crystal  symmetry  case  theory  result  measured
Cs2PtH4  P42/mnm  (100) surface, 15.2 Å film  TPSS  calculated E_g^dir 3.195 eV  -
Zr2S3Se  Pmn21  sheet, 4 layers  HSEsol  calculated E_g^dir 1.411 eV  -
Fr₂Ni₃S₄ (francium nickel sulfide)  Fmmm  -  DFT-HSE06  calculated E_g^dir 2.786 eV  -
ordered AlP₀.₄As₀.₄Sb₀.₂(112̄0) surface  R3m  d_slab = 4.0 Å  HSE12  calculated E_g^dir 2.877 eV  -
CdAg₂SiTe₄(100) surface  I4̄2m  d_slab = 6.3 Å  DFT-HSE06  calculated E_g^dir 2.264 eV  -
Ti2GeO6  P42/mnm  (001) surface, 8.8 Å film  HISS  calculated E_g^dir 4.016 eV  -
ordered K₀.₂Na₀.₈I(100) surface  I4/mmm  d_slab = 9.3 Å  DFT-HSE06  calculated E_g^dir 4.162 eV  -
ordered In₀.₅Ga₀.₅As(100) surface  P4̄m2  d_slab = 6.2 Å  DFT-HSE06  calculated E_g^dir 1.342 eV  bulk In0.5Ga0.5As (alloy, F-43m): band gap 0.81 eV
Cu₂MgSiSe₃Te(010) surface  Cm  d_slab = 8.2 Å  HISS  calculated E_g^dir 2.947 eV  -
Cs2CeCl6  P-3m1  (0001) surface, 6.0 Å film  DFT-HSE06  calculated E_g^dir 3.547 eV  -
AlIn₂PSb₂  I4̄m2  -  DFT-HSE06  calculated E_g^dir 0.892 eV  -
MgCd₂Te₃ (magnesium cadmium telluride)  Cc  -  DFT-PBEsol  calculated E_g^dir 1.211 eV  -
ordered CdS₀.₄Se₀.₆  I4̄m2  -  DFT-HSE06  calculated E_g^dir 1.637 eV  -
PtSSe  Cm  -  DFT-r2SCAN  calculated E_g^dir 0.334 eV  -
CsK₂Cl₃ (cesium potassium chloride)  Immm  (010) surface, d_slab = 9.8 Å  HSE12  calculated E_g^dir 6.342 eV  -
AlZnAsS(112̄0) surface  R3m  d_slab = 7.8 Å  DFT-HSE06  calculated E_g^dir 2.975 eV  -
Sc₂SbBi(010) surface  Pbcm  d_slab = 3.6 Å  DFT-PBEsol  calculated E_g^dir 0.315 eV  -
CdSbSe₂I(100) surface  C2/m  d_slab = 13.5 Å  DFT-HSE06  calculated E_g^dir 1.280 eV  -
Hg₃STe₂(100) surface  Imm2  d_slab = 6.7 Å  DFT-HSE06  calculated E_g^dir 1.476 eV  -
HfZrTi2S8  C2/m  -  HSE06+D3  calculated E_g^dir 1.152 eV  -
Al₃PAs₂(101̄0) surface  P6₃mc  d_slab = 3.4 Å  DFT-PBEsol  calculated E_g^dir 2.530 eV  -
AsSe₂  C2/m  ultrathin sheet, 3L  GLLB-SC  calculated E_g^dir 1.623 eV  -
Zr₂N₂O  I4/mmm  -  HISS  calculated E_g^dir 3.720 eV  -
MgHg2S3  Cmc21  (100) surface, 18.4 Å film  HSE12  calculated E_g^dir 2.422 eV  -
Cd₂MgSSe₂(100) surface  Imm2  d_slab = 12.6 Å  HSE12  calculated E_g^dir 3.023 eV  -
SnNaF₂Br(010) surface  P2₁/m  d_slab = 8.1 Å  HSE12s  calculated E_g^dir 4.235 eV  -
ordered Ba₀.₈Ca₀.₂Te  -  (112̄0) slab, ≈10-Å-thick layer, film plane {110} in the underlying cubic frame, outermost Ba exchanged for Sr  DFT (LDA)  calculated E_g^dir 1.922 eV  -
ordered Cd₀.₈Zn₀.₂S₀.₂Se₀.₈(112̄0) surface  R3m  d_slab = 4.2 Å  DFT-HSE06  calculated E_g^dir 2.905 eV  -
SnTe  Pnma  -  r2SCAN+rVV10  calculated E_g^dir 0.763 eV  SnTe (NaCl type, Fm-3m): band gap 0.18 eV (at L)
ordered Mg₀.₄Zn₀.₆S₀.₂Se₀.₈  R3m  -  HISS  calculated E_g^dir 3.139 eV; harmonic average of the effective mass of holes over crystal directions 0.449 m_e  -
stannite copper cadmium germanium sulfide(100) surface  -  d_slab = 13.6 Å  DFT-HSE06  calculated E_g^dir 1.671 eV  bulk Cu2CdGeS4 (orthorhombic, Pmn21): band gap 2.05 eV
RhAsP  P21/c  (100) surface, 10.9 Å film  HSEsol  calculated E_g^dir 0.396 eV  -